DFT results

Crystal  Symmetry  System  Theory  Remark  Result
amorphous Al2O3 surface with an OH density of 7.2 nm⁻²  -  reaction O-H* + MoO2Cl2 → O-MoO2Cl* + HCl at a full inhibitor layer of trichloro(propyl)silane (bound by Si(nPr)Cl3 + H* → SiC3H7Cl2* + HCl; 2.7 per nm²), 1.11 nm² cell  ωB97M-V//r2SCAN+rVV10  not checked against measurements; one patch of a glass that a learned potential made; the separated products may be too high; the slab has a lower form  reaction energy to the fully separated products, referenced to the separated reactants 0.12 eV
Ni  Fm-3m  Y on Ni's site  RPBE  this method missed its lab check  formation energy relative to the unstrained crystal at -1.5% hydrostatic volume strain 244 meV; formation energy relative to the unstrained crystal at +1.5% hydrostatic volume strain -237 meV; change in defect formation energy at -2% biaxial strain in the (111) plane 463 meV; change in defect formation energy at +2% biaxial strain in the (111) plane -450 meV; strain-induced shift in formation energy, uniaxial stress along [100], ε = -1% 45 meV; strain-induced shift in formation energy, uniaxial stress along [100], ε = +1% -47 meV
adsorbed CH3CNCH2 on Al/Rh-terminated RhAl(110)  -  -  r2SCAN+rVV10//rev-vdW-DF2  the same calculation in rev-vdW-DF2 missed its lab check  reaction energy to form it from the gases CH4, NH3 and H2 3.87 eV
MoH2Cp2 adsorbed on Si-terminated tetragonal MoSi2(112)  -  -  detailed balance with unit sticking on r2SCAN+rVV10//rev-vdW-DF2  the same calculation in rev-vdW-DF2 missed its lab check on binding energies; some starts fell apart, so it may be short-lived  log10 k_des (s⁻¹) at 200 °C 2.6; log10 k_des (s⁻¹) at 300 °C 5.2; log10 k_des (s⁻¹) at 400 °C 6.9